Sn2Ge2SSe3 (Pm) (+1.6% biaxial strain in the (001) plane) was studied in rev-vdW-DF2, where its m$_h$* (harmonic average over directions) equals 0.267 m₀, its strain energy equals 2.854 meV per atom and its half-trace of the in-plane stress tensor (compression negative) equals 1.180 GPa.

Within GGA-PBE, Hg$_2$BaSi$_2$Se$_7$ (Pc) (biaxial ε$_∥$ = +2%, (001) plane) is found to have a m$_h$* (harmonic average over directions) of 0.958 m₀.

Sc$_3$LuLa$_4$O$_{12}$ (P$\bar{1}$) (+3% shear, axes [010] and [100]) was studied in r²SCAN (remark: doubtful), where its m$_h$* (harmonic average over directions) equals 1.198 m₀.

Within r²SCAN, GaScY$_2$N$_4$ (R$\bar{3}$m) (ε_[1$\bar{1}$00] = -3%, uniaxial) is found to have a m$_h$* (harmonic average over directions) of 0.623 m₀, a strain energy of 7.890 meV per atom and a uniaxial stress σ (positive in tension) of -6.953 GPa.

Within DFT-LDA, YSc2Ga2N5 (R3m) is found to have a m$_h$* (harmonic average over directions) of 0.665 m₀.

Within GGA-PBEsol, HfTi3O8 (Cmmm) (+3% biaxial strain in the (100) plane) is found to have a m$_h$* (harmonic average over directions) of 2.340 m₀, a strain energy of 31.59 meV per atom and a half-trace of the in-plane stress tensor (compression negative) of 14.91 GPa.

K$_3$Cl$_2$I (P$\bar{6}$m2) (under 6 GPa) was studied in WC, where its m$_h$* (harmonic average over directions) equals 0.719 m₀.

Within DFT-LDA, antimony(III) sulfide (Sb$_2$S$_3$) (R$\bar{3}$m) (biaxial ε$_∥$ = -1%, (0001) plane) (remark: doubtful: the gap is so narrow that the bands may be inverted) is found to have a m$_h$* (harmonic average over directions) of 0.236 m₀.

Rb2AgAsO4 (P21/m) was studied in GGA-PBEsol (remark: doubtful), where its m$_h$* (harmonic average over directions) equals 1.951 m₀.

Within rev-vdW-DF2, PbGeO$_2$ (Cm) (under 0.5 GPa) is found to have a m$_h$* (harmonic average over directions) of 3.116 m₀.

Within GGA-PBEsol, GaScN$_2$ (R$\bar{3}$m) (ε_[11$\bar{2}$0] = +1.5%, uniaxial) is found to have a m$_h$* (harmonic average over directions) of 0.630 m₀, a strain energy of 1.877 meV per atom and a uniaxial stress σ (positive in tension) of 3.921 GPa.

Ca2AlTaO6 (P4/mmm) was studied in GGA-PBEsol, where its m$_h$* (harmonic average over directions) equals 1.166 m₀.

Within PBE+U, TiHfPb$_2$O$_6$ (R3m) is found to have a m$_h$* (harmonic average over directions) of 0.680 m₀ and a relative total energy (Imm2 phase taken as zero) of -0.55 meV per atom.

Within vdW-DF-cx, Mg2Zn3O5 (R3m) (-1% uniaxial strain along [0001]) is found to have a m$_h$* (harmonic average over directions) of 0.805 m₀.

Within r²SCAN, Zn8S5Se3 (P3m1) is found to have a m$_h$* (harmonic average over directions) of 0.455 m₀.

lutetium orthoaluminate (LuAlO$_3$) (Imma) (+4.5% shear, axes [100] and [010]) was studied in GGA-PBEsol, where its m$_h$* (harmonic average over directions) equals 1.013 m₀, its strain energy equals 5.797 meV per atom and its shear stress component equals 4.237 GPa.

Within GGA-PBEsol, VSiO$_4$ (I4$_1$md) (remark: doubtful) is found to have a m$_h$* (harmonic average over directions) of 6.831 m₀.

Within GGA-PBEsol, SnSi$_2$O$_6$ (C2) (ε_[001] = -1%, uniaxial) is found to have a m$_h$* (harmonic average over directions) of 2.946 m₀, a strain energy of 0.351 meV per atom and a uniaxial stress σ (positive in tension) of -0.613 GPa.

Within r²SCAN+rVV10, Bi$_2$Sr$_2$Se$_5$ (P$\bar{3}$m1) is found to have a m$_h$* (harmonic average over directions) of 0.454 m₀.

Ge$_2$Ga$_2$O$_5$ (P$\bar{3}$m1) was studied in GGA-PBE, where its m$_h$* (harmonic average over directions) equals 1.049 m₀.

SnTiSrPbO$_6$ (P4/mmm) was studied in GGA-PBEsol, where its m$_h$* (harmonic average over directions) equals 1.211 m₀.

Within DFT-LDA, SnCd4S4Se (I-4m2) is found to have a m$_h$* (harmonic average over directions) of 1.768 m₀.

Zn$_2$SeTe (P3m1) was studied in GGA-PBE, where its m$_h$* (harmonic average over directions) equals 0.195 m₀, its VRH shear modulus G equals 23.44 GPa, its VRH Young's modulus equals 60.49 GPa, its elastic modulus C$_{11}$ equals 81.07 GPa and its elastic modulus C$_{12}$ equals 34.89 GPa.

BiAgO$_2$ (C2/c) was studied in GGA-PBE, where its m$_h$* (harmonic average over directions) equals 0.606 m₀.

MoSeTe (P63mc) was studied in GGA-PBE, where its m$_h$* (harmonic average over directions) equals 1.084 m₀.

AlInY$_3$N$_5$ (Cm) was studied in mBJ (remark: doubtful), where its m$_h$* (harmonic average over directions) equals 0.787 m₀.

Within r²SCAN+D3(BJ), ZnMg$_6$S$_7$ (R$\bar{3}$m) (ε_[0001] = -1%, uniaxial) is found to have a m$_h$* (harmonic average over directions) of 1.016 m₀.

Within DFT-LDA, In$_3$Se$_2$S (Cm) (biaxial ε$_∥$ = +2%, (100) plane) (remark: doubtful: the gap is so narrow that the bands may be inverted) is found to have a m$_h$* (harmonic average over directions) of 0.101 m₀.

monoclinic hafnium dioxide (P2$_1$/c) was studied in vdW-DF-cx, where its m$_h$* (harmonic average over directions) equals 2.540 m₀.

SnPbLa$_2$S$_6$ (I4/m) was studied in GGA-PBE, where its m$_h$* (harmonic average over directions) equals 0.518 m₀.

Within r²SCAN, an atomically thin sheet of Ga$_2$SeS (remark: doubtful) is found to have a m$_h$* (harmonic average over directions) of 2.696 m₀.

AlIn$_2$N$_3$ (Immm) (constrained to the Sc$_2$AlN$_3$ lattice) was studied in GGA-PBEsol, where its m$_h$* (harmonic average over directions) equals 0.523 m₀, its VRH shear modulus G equals 158.1 GPa, its VRH Young's modulus equals 401.3 GPa, its Poisson's ratio (Voigt–Reuss–Hill average) equals 0.269 and its polycrystalline longitudinal elastic wave velocity v$_l$ equals 7.893 km/s.